We ran WC on the (11-20) surface of silicon dicarbide (SiC2) (space group P-3m1) (t_film = 8.7 Å) and found that its workfunction is 4.74 eV.
We ran DFT-PBEsol on the (110) surface of WMoSi4 (space group P4/mmm) (9.1 Å film) and found that its workfunction is 4.39 eV.
When the (111) surface of fcc titanium (t_film = 4.7 Å) is calculated with DFT-PBE, the workfunction is 4.29 eV. As measured, Ti (P63/mmc) has a work function of 4.45 eV (photoelectric).
We ran DFT-PBE on the (001) surface of Au1 C1 Sr2 (space group Cmcm) (t_film = 10.0 Å) and found that its workfunction is 2.22 eV.
We ran WC on the (010) surface of W3Re (space group Immm) (6.6 Å film) and found that its workfunction is 5.08 eV.
When the (10-11) surface of Ba2N (space group R-3m) (6.7 Å film) is calculated with DFT-PBEsol, the workfunction is 2.17 eV.
We ran DFT-PBEsol on the (11-20) surface of delta-tungsten mononitride (t_film = 7.1 Å) and found that its workfunction is 4.59 eV. In the lab, WN (phase not stated) shows a work function of 5 eV (capacitor top electrode material).
We ran DFT (LDA) on the (11-20) surface of Co1 Fe1 Si4 (space group R-3m) (t_film = 7.6 Å) (remark: doubtful) and found that its workfunction is 5.07 eV.
We ran DFT (LDA) on a freestanding sheet of titanium disulphide (TiS2) (space group P-3m1) (2-layer slab) and found that its workfunction is 6.06 eV.
We ran DFT-PBEsol on the (100) surface of C1 Cr1 S1 (space group Pmn21) (t_film = 7.2 Å) (remark: doubtful: the cell's symmetry or starting geometry may have kept it from a lower structure) and found that its workfunction is 4.86 eV.
We ran DFT-PBEsol on a (10-10)-oriented slab of trisodium bismuthide (Na3Bi) (around 9 angstroms thick, outermost sodium swapped out for potassium) and found that its workfunction is 2.20 eV.
When the (001) surface of rock-salt hafnium(III) nitride (space group Fm-3m) (t_film = 13.5 Å) is calculated with DFT-r2SCAN, the workfunction is 2.11 eV. Experiment gives HfN (Fm-3m) a work function of 3.7 eV.
When the (100) surface of orthorhombic ruthenium diboride (t_film = 5.7 Å) is calculated with DFT-r2SCAN, the workfunction is 5.07 eV.
We ran DFT-r2SCAN on the (001) surface of Pd1 Th1 (space group Pnma) (t_film = 8.7 Å) and found that its workfunction is 3.03 eV.
We ran DFT-PBE on the (001) surface of SrRuO3 (space group Pnma) (11.1 Å film) and found that its workfunction is 4.59 eV. Measurements on SrRuO3 (perovskite, Pnma) find a work function of 5.2 eV.
When the (100) surface of Ag1 As2 Ni1 Sr1 (space group I-4m2) (t_film = 8.5 Å) is calculated with DFT-PBE, the workfunction is 3.78 eV.